We ran DFT (r2SCAN) on F-43m InAs containing 6.6×10²⁰ cm⁻³ of Si_In defects (3.7% of In sites) (periodic array of neutral dopants, at the undoped r2SCAN+rVV10 lattice) (remark: not checked against measurements; rough, as the carriers share unlike valleys) and found that its average linear lattice expansion if the cell were free to relax is -0.162 %, its Δa/a per unit doping concentration is -2.47 Å^3 and its calculated bandgap shift caused solely by the dopants' lattice strain is 0.027 eV. When a carbon atom occupying a zirconium lattice site in ordered Hf0.5Zr0.5O2 (space group Cmmm, #65) is calculated with DD-RSH-CAM (remark: the carriers may be the host's own; a charge may not be stable; a further charge may be stable), the highest thermodynamically stable charge state is 4 e.